amorphous InGaZnO₄ with a low mass density of 5.24 g cm⁻³, mean spectrum of 8 random O atoms, quenched sample no. 8, free of defects, convolved with a 1 eV broadening function, energies calibrated on the observed peak of ZnO / LAK with a full core hole on r2SCAN geometries (remark: not checked against measurements; a learned potential made the glass) / cross section at the 1st of 2 maxima in the O K-edge NEXAFS spectrum 0.92 Mb / peak absorption cross section at the oxygen K edge (2nd peak out of 2) 0.79 Mb
indium zinc oxide (amorphous, 2 In per 1 Zn), O atom (neighbours In at 2.09 Å (which has 5 O), In at 2.15 Å (6 O), In at 2.18 Å (5 O), In at 2.31 Å (6 O); 2.48 Å from the defect) at an O vacancy (charge +2; the missing O was bonded to 4 In; nearest metals In at 2.1 Å, In at 2.3 Å, In at 2.5 Å, In at 2.6 Å and In at 3.3 Å), broadening width 1 eV, energies corrected to reproduce the experimental peak in ZnO / LAK with a full core hole on r2SCAN geometries (remark: not checked against measurements; a learned potential made the glass) / cross section at the 1st of 3 maxima in the O K-edge NEXAFS spectrum 0.88 Mb / peak absorption cross section at the oxygen K edge (2nd peak out of 3) 0.61 Mb / absolute height of the 3rd of 3 oxygen K-edge absorption peaks 0.78 Mb
amorphous In-Ga-Zn-O (In:Ga:Zn = 1:4:1), O atom (neighbours Ga at 1.91 Å (which has 5 O), In at 2.13 Å (5 O), In at 2.16 Å (6 O)), quenched sample no. 4, free of defects, convolved with a 1 eV broadening function, energies calibrated on the observed peak of ZnO / LAK with a full core hole on r2SCAN geometries (remark: not checked against measurements; a learned potential made the glass) / cross section at the 1st of 3 maxima in the O K-edge NEXAFS spectrum 0.94 Mb / peak absorption cross section at the oxygen K edge (2nd peak out of 3) 0.54 Mb / absolute height of the 3rd of 3 oxygen K-edge absorption peaks 0.67 Mb
indium gallium oxide (amorphous, 1 In per 2 Ga), O atom (neighbours Ga at 1.90 Å (which has 4 O), In at 2.08 Å (7 O), In at 2.25 Å (6 O), In at 2.28 Å (6 O)), quenched sample no. 7, free of defects, convolved with a 1 eV broadening function, energies calibrated on the observed peak of ZnO / r2SCAN with half a core hole (remark: not checked against measurements; a learned potential made the glass) / cross section at the 1st of 2 maxima in the O K-edge NEXAFS spectrum 1.32 Mb / peak absorption cross section at the oxygen K edge (2nd peak out of 2) 1.11 Mb
gallium zinc oxide (amorphous, 1 Ga per 1 Zn), O atom (neighbours Ga at 1.93 Å (which has 4 O), Zn at 1.94 Å (4 O), Ga at 2.00 Å (3 O), Zn at 2.07 Å (4 O); 1.7 Å from the defect) at an O vacancy (charge 0; the missing O was bonded to 2 Ga and 1 Zn; nearest metals Ga at 1.4 Å, Zn at 1.8 Å, Ga at 2.0 Å, Zn at 3.1 Å and Zn at 3.2 Å), broadening width 1 eV, energies corrected to reproduce the experimental peak in ZnO / r2SCAN with a full core hole (remark: not checked against measurements; a learned potential made the glass) / cross section at the 1st of 3 maxima in the O K-edge NEXAFS spectrum 1.10 Mb / peak absorption cross section at the oxygen K edge (2nd peak out of 3) 1.11 Mb / absolute height of the 3rd of 3 oxygen K-edge absorption peaks 0.57 Mb